| Formula | Space group | System | Method | Remark | E_surf [J m-2] |
|---|---|---|---|---|---|
| (010) ZnHgSSe surface | Pm | 14.1 Å thick layer | r²SCAN | - | 0.2 |
| (11-20) TiSiC2 surface | P3m1 | 6.5 Å thick layer | WC | doubtful: it includes the strain energy of another functional's geometry | 2.2 |
| (10-10) intermetallic Sc4Ni2ZnGa surface | R-3m | 5.3 Å thick layer | HSE | doubtful: it includes the strain energy of another functional's geometry | 1.5 |
| zirconium cobalt germanide (ZrCoGe) | P4/nmm | (001)-oriented surface, 6.4 Å thick layer | DFT-LDA | doubtful: it includes the strain energy of another functional's geometry | 1.7 |
| V8AlGe2 | C2/m | (100) surface, 10.8 Å film | MACE-MPA-0 (machine-learned potential) | - | 2.0 |
| SrTa2O6 | P-31m | (10-11) surface, 10.4 Å film | HSEsol+SOC | doubtful: it includes the strain energy of another functional's geometry | 0.8 |
| (100) CaCs2Cl2I2 surface | I4/mmm | 8.1 Å thick layer | PET-OMat-S (machine-learned potential) | - | 0.2 |
| barium iridium germanide (BaIrGe) | P4/nmm | (100)-oriented surface, 4.2 Å thick layer | GGA-PBEsol | - | 0.9 |
| (11-20) intermetallic TaAl surface | P63/mmc | 8.7 Å thick layer | TM | doubtful: it includes the strain energy of another functional's geometry | 2.6 |
| titanium rhodium nickel antimonide (Ti2RhNiSb2) | R3m | (11-20)-oriented surface, 4.2 Å thick layer | GGA-PBEsol | - | 1.5 |
| indium zirconium telluride (In2ZrTe3) | C2/m | (010)-oriented surface, 12.8 Å thick layer | HSE | doubtful: it includes the strain energy of another functional's geometry | 0.4 |
| Sr2ZnAl3 | Cm | (010) surface, 11.7 Å film | GGA-PBEsol | - | 0.9 |